Simulation summary

Within r2SCAN+U, Mn2Au2O5 [No. 11] is found to have a cell volume per atom of 12 Å³/atom.
BaMnIn3 [No. 221] was studied in r2SCAN, where its magnetic moment equals 0.0 μB per atom.
TiIn2Sn [No. 55] was studied in PET-OMat, harmonic, on a structure that the potential relaxed and DFT didn't, where its lowest zone-center optical phonon frequency (MLIP, imaginary shown as negative) equals 17 cm-1, its MLIP highest zone-center phonon frequency without the non-analytical correction equals 229 cm-1, its MLIP-predicted frequency of the softest cell-doubling mode (negative for an unstable mode) equals 9 cm-1, its wavenumber of the largest imaginary mode from a machine-learned force field (written as negative, 0 if absent) equals 0 cm-1, its highest phonon frequency from a machine-learned interatomic potential equals 253 cm-1 and its average phonon frequency from a machine-learning interatomic potential equals 119 cm-1.
Within HSE06, Cs4WS5 [No. 11] is found to have a calculated smallest direct band-gap energy Eg,dir of 1.12 eV and a calculated fundamental gap including spin–orbit effects of 1.11 eV.
AlCrGeSe5 [No. 160] was studied in r2SCAN+rVV10, where its cell volume per atom equals 23 Å³/atom.
Zn2Al2PN5 [Cmc21] was studied in r2SCAN+rVV10, where its ρ_calc equals 4.56 g cm⁻³, its decomposition energy ΔEd (compound minus competing phases) equals 23 meV atom⁻¹ and its E_coh per atom equals 4.85 eV atom⁻¹.
Within r2SCAN+U, YWO4 [No. 13] is found to have a magnetic moment of 0.0 μB per atom.
Within PBEsol, AlTiMo3N6 [No. 182] is found to have a logarithmic average phonon frequency ω_log of 36.1 meV, a London magnetic penetration depth of the defect-free crystal of 106 nm, a clean-limit coherence length of 18 nm, a Fermi-surface variation of the superconducting energy gap Δ of 36 % and a product λ⟨ω²⟩ of EPC constant and mean square phonon frequency of 1513 meV².
ThTi2Fe9 [No. 166] was studied in r2SCAN, where its ρ_calc equals 8.08 g cm⁻³, its E_coh per atom equals 4.87 eV atom⁻¹ and its N(EF) equals 0.507 per eV per atom.
Experimentally, Al2S3 (P61) has a formation enthalpy of -1.5 eV/atom (298 K, combustion microbomb calorimetry). Within a learned potential, on a structure that the potential relaxed and DFT didn't, Al2S3 [No. 167] is found to have a volume after relaxation with a machine-learning interatomic potential instead of DFT of 16.93 Å³/atom, a MLIP formation energy (MLIP-relaxed structure, no DFT relaxation) of -1.293 eV atom⁻¹ and a MLIP energy above competing phases (MLIP-relaxed structure, no DFT relaxation) of 29 meV atom⁻¹.
GeN [No. 12] was studied in r2SCAN, where its magnetic moment equals 0.0 μB per atom.
Within r2SCAN, Au3Ga4Al2 [No. 71] is found to have a formation enthalpy of -0.3 eV atom⁻¹.